DFT results

Fe2Co (space group R32), -2.25% biaxial strain in the (0001) plane
functional: MEAM (force field)
mean atomic volume: 11.2 Å³ per atom

Hf2Zr3Ti2N7 (hafnium zirconium titanium nitride) (space group C2/m)
functional: SevenNet-0 (machine-learned potential)
bulk modulus B: 276 GPa

La2NiSiS6 (space group P4/mmm)
functional: r²SCAN
mean atomic volume: 19.2 Å³ per atom

Nb2Mo2O11 (space group R-3m), on the lattice of V2Mo2O11
functional: LDA+U
remark: doubtful
hole effective mass mh* harmonically averaged over directions: 2.094 mₑ

Ge4SnC3 (space group P3m1)
functional: GGA-PBE
density of states N(E) averaged over approximately EF ± 0.2 eV: 0.223 states/eV per atom

NaTaS3 (space group R3c)
functional: PET-OMAD-S+D3(BJ) (machine-learned potential)
mean atomic volume: 20.1 Å³ per atom

LuGaO3 (lutetium gallium oxide) (space group P63/mmc), using the LuAlO3 cell parameters
functional: HSE06@PBE
computed Eg^dir: 5.098 eV

Ge3Si (space group P3m1)
functional: GW (G0W0 from PBE)
remark: doubtful: the step to a band edge, which was taken from another method's bands, may not hold here
computed Eg^dir: 0.709 eV

GeSb2SeTe3, sheet, +2% uniaxial strain along the shortest lattice vector
functional: SevenNet-0 (machine-learned potential)
ΔE vs. the undeformed cell: 1.313 meV per atom
σ2D (uniaxial, tensile positive): 0.943 N/m

LaYAl2O6 (space group I-42m)
functional: rSCAN
average electron effective mass: 0.64 mₑ

Al7P3As4 (space group C2), (001) biaxial strain, ε = -2%
functional: GGA-PBE
hole effective mass mh* harmonically averaged over directions: 0.291 mₑ
ΔE vs. the undeformed cell: 7.928 meV per atom
half-trace of the in-plane stress tensor (compression negative): -2.852 GPa

NaCoF4 (space group Cmmm)
functional: GGA-PBE
net magnetic moment μ: 0.67 μB/atom

MgZr2N3I (space group P4/mmm)
functional: PET-OMAD-S (machine-learned potential)
mean atomic volume: 15.1 Å³ per atom

GeTeO4 (space group Cmmm)
functional: MACE-MPA-0 (machine-learned potential)
formation enthalpy: -1.30 eV/atom

SnGeBi2Te5 (space group P1), P1 ordering, 44% unlike pairs
functional: HSE
remark: doubtful: it includes the strain energy of another functional's geometry
energy difference ΔE with respect to the Cm ordered configuration: -0.632 meV per atom

L12-ordered Fe3Pt
functional: MACE-MPA-0 (machine-learned potential)
G_VRH: 47.99 GPa
Young's modulus E in the Hill approximation: 131.4 GPa
stiffness matrix element C11: 191.5 GPa
stiffness matrix element C12: 155.9 GPa
stiffness matrix element C44: 90.76 GPa
Hill-averaged Poisson ratio: 0.369

SnO2 (tin oxide) (space group P42/nmc)
functional: vdW-DF-cx
remark: without LO-TO splitting
ω_max(Γ): 682 1/cm
experimental value: SnO2 (rutile, P42/mnm): highest zone-centre phonon = 776 cm⁻¹ (B2g Raman)

CdZn5S3Se3 (space group Cm)
functional: LDA
hole effective mass mh* harmonically averaged over directions: 0.320 mₑ

intermetallic AgCuSn (space group I4mm), P = 16 GPa
functional: LAK
computed band-gap energy: 0.00 eV

HfNbO4 (space group C2/m)
functional: r²SCAN
⟨d⟩ from the Nb site to its 6 NNs: 2.068 angstrom

SrMg2Sb2 (space group P-3m1)
functional: GGA-PBE
formation enthalpy: -0.76 eV/atom

AlSb (space group F-43m), on the lattice of GaSb
functional: LDA (VWN)
remark: doubtful
average electron effective mass: 0.07 mₑ
experimental value: unstrained AlSb (F-43m): electron mass = 0.3 m_e (approximate)

Pb2HfRuO6 (space group P4mm)
functional: GGA-PBE
volumetric mass density: 9.624 g/cm3
⟨dNN⟩: 2.134 angstrom
lattice parameter along the a axis: 5.776 angstrom
c-axis lattice parameter: 4.085 angstrom
mean first-shell distance ⟨R⟩ for the Ru site: 2.002 angstrom

LaSiGeTaO8 (space group I-4m2), (100) biaxial strain, ε = -1.5%
functional: AM05
hole effective mass mh* harmonically averaged over directions: 0.909 mₑ